Calculations on the F_O defect in a-Ga-Zn-O (Ga/Zn = 2/1) (at an O site originally bonded to Ga at 1.82 Å, Ga at 1.84 Å, Zn at 1.95 Å) with HISS (remark: a learned potential made the glass; not checked against measurements; one site in one model; a lower form exists; includes a lasting rearrangement of the glass) yield a Fermi level, counted upwards from the conduction band minimum, at which the ion takes two electrons and parts into a neutral O vacancy and a distant ion (charge +1) of -0.56 eV.
Calculations on F on O's site in amorphous InGaZnO4 of low density (5.24 g/cm³) (mean over sites) with DD-PBE0 (remark: a learned potential made the glass; not checked against measurements) yield a Fermi level, counted upwards from the conduction band minimum, at which the ion takes two electrons and parts into a neutral O vacancy and a distant ion (charge +1) of -0.05 eV.